Simulation summary

Calculations on the (110) surface of Ge2N3H in Cmc21 with r2SCAN yield a surface energy σ of 1.36 J m⁻².
With r2SCAN, we obtain for a (10-11)-oriented surface of rhombohedral ZnS (zinc sulfide) in R3m, rhombohedral a surface energy σ of 0.62 J m⁻².
Calculations on the (01-12) rhombohedral Sm2Cr2Fe15 surface in R-3m, rhombohedral with r2SCAN yield a surface energy σ of 1.89 J m⁻².
Calculations on the (11-26) surface of Y3Cu2Al7 in R-3m with r2SCAN yield a surface energy σ of 1.44 J m⁻².